DFT results

Within HSE06 on r2SCAN geometries, a Zn atom (bonded to 4 O at 1.93 to 2.00 Å) in amorphous mixed oxide of indium, gallium and zinc in the atomic proportions 5:1:6 (no defects, quench #3) (remark: such values missed their lab check; a learned potential made the glass) is found to have a ⁶⁷Zn NQCC (C_Q) of 22.4 MHz. Within LAK on r2SCAN geometries, a Zn atom (bonded to 4 O at 1.96 to 2.07 Å) in low-density amorphous InGaZnO4 (5.53 g/cm³) (no defects, quench #5) (remark: such values missed their lab check; a learned potential made the glass) is found to have a ⁶⁷Zn NQCC (C_Q) of 41.9 MHz. Within HSE06 on r2SCAN geometries, a Zn atom (bonded to 4 O; 3.10 Å from the defect) at an O vacancy holding one H (charge +1; as H on metal; the missing O was bonded to 3 In; nearest metals In at 2.0 Å, In at 2.2 Å, In at 2.2 Å, Ga at 3.0 Å and Zn at 3.1 Å) in amorphous In-Ga-Zn oxide (In:Ga:Zn = 4:2:3) (remark: such values missed their lab check; a learned potential made the glass) is found to have a ⁶⁷Zn NQCC (C_Q) of 21.8 MHz. A Zn atom (bonded to 3 O; to 4 O without the defect; 3.52 Å from the defect) at an O vacancy holding one H (charge -1; as H on metal; the missing O was bonded to 1 In and 3 Zn; nearest metals Zn at 1.9 Å, Zn at 2.0 Å, Zn at 2.1 Å, In at 2.1 Å and Zn at 3.0 Å) in amorphous InZnO_x (In/Zn = 1/3) was studied in r²SCAN (remark: such values missed their lab check; a learned potential made the glass; it may ionize in a larger cell; metals trap two of the electrons, and in HSE06 such forms are almost never as stable as charge +1), where its ⁶⁷Zn NQCC (C_Q) equals -20.8 MHz and its η (EFG) equals 0.59.